r2SCAN gives the (101) surface of tetragonal WSi2 in I4/mmm (slab: large) a carbon adsorption energy calculated with the r²SCAN functional of 2.51 eV, an oxygen adsorption energy calculated with the r²SCAN functional of -0.89 eV and a r2SCAN adsorption energy of C relative to that of O of 3.40 eV. r2SCAN predicts that an interstitial Ni atom (Niᵢ) in wurtzite-derived BeSiN₂ has a binding energy (BE) of one additional Ni atom of -6.08 eV, an effective volume of one added nickel atom of 15.2 Å3 and a ΔM_tot of the cell on adding one Ni atom of 0.00 μ_B. r2SCAN gives tetragonal SrMg₂Cd₉ in I4₁/amd, no. 141 a shear modulus G of 25 GPa and a Young's modulus (Y) of 65 GPa. r2SCAN, harmonic gives Heusler Pd₂TiIn a lowest zone-center optical phonon frequency from r2SCAN (imaginary modes shown as negative) of 86 cm⁻¹, a highest Γ-point phonon frequency without LO-TO splitting (r2SCAN) of 187 cm⁻¹, a lowest phonon frequency at cell-doubling wave vectors from r2SCAN (negative values denote imaginary modes) of 36 cm⁻¹, a wavenumber of the largest imaginary mode at the r²SCAN level (written as negative, 0 if absent) of -23 cm⁻¹ and a maximum phonon frequency (r2SCAN) of 216 cm⁻¹. r2SCAN predicts that tetragonal CsRh₂P₂ in I4/mmm, no. 139 has a volumetric mass density of 5.96 g/cm³, an energy above the convex hull of competing phases of -115 meV per atom, an E_coh of 4.54 eV/atom and an electronic DOS g(EF) of 0.27 per eV per atom. r2SCAN gives Mn3Co20B6 in Fm-3m an elongation of the Wulff polyhedron of 1, a flatness of the equilibrium crystal shape of 1, a mean surface energy of the equilibrium morphology of 2.49 J/m², an E_f of a 5 nm nanoparticle of 0.055 eV/atom, a sphericity of the Wulff shape of 0.98 and an area fraction of {100} facets in the Wulff shape of 6 %. r2SCAN gives the (101̄1) hexagonal TiB₂ surface a workfunction of 4.52 eV. In the lab, TiB2 (P6/mmm) shows a work function of 4.1 eV (298 K). HSE06 gives tetragonal BeCdSi₂P₄ in I4̄, no. 82 a cell volume per atom of 18.9 Å³ per atom. r2SCAN+U gives triclinic ScWO₄ in P1̄, no. 2 a volumetric mass density of 6.97 g/cm³ and an energy above the convex hull of competing phases of 22 meV per atom. r2SCAN predicts that the (001) orthorhombic LaInS₃ surface in Pnma, no. 62 has an ionization potential of 6.49 eV. r2SCAN predicts that A15 Ti₃Pd (remark: the magnetic order is undecided) has a highest magnetic moment on any atom of 0.44 μ_B, a saturation magnetization of 0.09 T, a Fermi-level spin polarization magnitude of 1 % and an energetic preference for ferromagnetism over the lowest-lying alternative ordering of -6 meV per magnetic atom. r2SCAN+U predicts that CaBi16Ni7O48 in C2/m (remark: the magnetic order is undecided) has a highest magnetic moment on any atom of 1.69 μ_B, a saturation magnetization of 0.03 T, a Fermi-level spin polarization magnitude of 74 % and an energetic preference for ferromagnetism over the lowest-lying alternative ordering of -10 meV per magnetic atom. r2SCAN+rVV10 gives rocksalt ScAs in Fm3̄m, no. 225 a shear modulus G of 63 GPa and a Young's modulus (Y) of 154 GPa. r2SCAN+U gives orthorhombic NaCaMnO₄ in Pnma, no. 62 a highest magnetic moment on any atom of 1.55 μ_B, a saturation magnetization of 0.00 T and an energetic preference for ferromagnetism over the lowest-lying alternative ordering of -2 meV per magnetic atom. r2SCAN gives In2AlN3 in Cmc21 a shear modulus G of 76 GPa and a Young's modulus (Y) of 196 GPa. r2SCAN gives the (10-12) surface of Zr3Nb2Ga3 in P63/mcm a workfunction of 4.07 eV. HSE06 with spin-orbit coupling where it matters, over all directions gives Zn2TaN3 in Cmc21 a me* of 0.80 m_e. r2SCAN+rVV10, from the Fermi surface gives Ho2RhCu in P21/m an average plasma frequency of 4.18 eV. r2SCAN predicts that the (010) orthorhombic Tb₃Ir₃Ga₈ surface in Immm, no. 71 has a surface energy per unit area of 1.43 J/m². HSE06 gives perovskite ScRhO₃ a calculated Eg (direct) of 2.88 eV. r2SCAN0 predicts that monoclinic Ba₉Ca₁₇PdO₂₇ in Cm, no. 8 (no spin) has a ΔEf of -2.86 eV/atom. r2SCAN gives the (001) tetragonal Sc₄AsSe₄ surface in I4/m, no. 87 a NH₃ adsorption energy ΔE_ads in the molecular state from r2SCAN of -1.09 eV. r2SCAN gives monoclinic Cu₁₆Fe₈SnSi₇Se₃₂ in C2, no. 5 a volumetric mass density of 5.25 g/cm³, an energy above the convex hull of competing phases of 23 meV per atom and an E_coh of 3.75 eV/atom. r2SCAN+rVV10 predicts that Na6Zn4O6(O2) in P-1 has a volumetric mass density of 3.76 g/cm³, an energy above the convex hull of competing phases of 70 meV per atom and an E_coh of 3.47 eV/atom.